Computed values

- CoY₆Se₅ (C2/m): r2SCAN electrons per atom (filled shells, Y 4d) 2.1, electrons per atom (filled shells, Co 3d) 7.9, band centre from the Fermi level (filled shells, Co 3d) -1.82 eV, electrons per atom (filled shells, Se 4p) 4.7, band centre from the Fermi level (filled shells, Se 4p) -4.58 eV
- barium chloride iodide (BaICl) (Pnma): r²SCAN+rVV10 electron mass (along b) 0.49 m_e, electron mass (along a) 0.49 m_e, electron mass (along c) 0.60 m_e
- Zr3Rh2In3 (P-62m): r2SCAN volume 20 Å³/atom
- cryolite-type trisodium hexafluoroferrate: r²SCAN+U mean Bader basin volume (Na) 8.1 Å³, mean Bader basin volume (Fe) 7.2 Å³, mean Bader basin volume (F) 15.3 Å³
- Sc3Cu3Sb4 (I-43d): r²SCAN shifted to the HSE06 gap refractive index at long wavelengths 5.13, electronic permittivity 26.3, refractive index at 589 nm 4.78, onset of direct absorption at 1 per μm 0.76 eV, calculated onset above band gap 0.20 eV, onset of direct absorption at 10 per μm 1.17 eV
- Cu₂SrSe₂ (P3̄m1): r²SCAN shifted to the HSE06 gap calculated onset above band gap 0.05 eV, onset of direct absorption at 10 per μm 2.96 eV, direct absorption at 589 nm 3.8 per μm, efficiency of an ideal solar cell 0.5 μm thick by direct absorption 27.1 %
- Al₂RhFe (P4/mmm): r2SCAN electrons per atom (filled shells, Fe 3d) 6.9, band centre from the Fermi level (filled shells, Fe 3d) -2.32 eV, electrons per atom (filled shells, Rh 4d) 8.5, band centre from the Fermi level (filled shells, Rh 4d) -3.31 eV, electrons per atom (filled shells, Al 3p) 2.2, band centre from the Fermi level (filled shells, Al 3p) -4.25 eV
- ZnAgSb (C2/m): r2SCAN unscreened plasma energy of free electrons 2.05 eV, least unscreened plasma energy over polarisations 1.49 eV, lowest plasmon 12.10 eV, interband onset 0.30 eV, sunlight absorbed by an opaque piece 51 %, daylight through a 10 nm film 19 %